Q: What does HISS give for the point defect Pd_Rh in Ir2 Rh1 (space group #71) (1 in 9)?
A: The D(E) averaged from about 0.4 eV below to about 0.4 eV above EF is 0.670 states/eV per atom.

Task: estimate the HSE06 hybrid DFT result for the point defect Co_Ni in Al4 Ni1 Rh2 Ru1 (space group #38) (1 in 4).
Answer: substitution energy 0.47 eV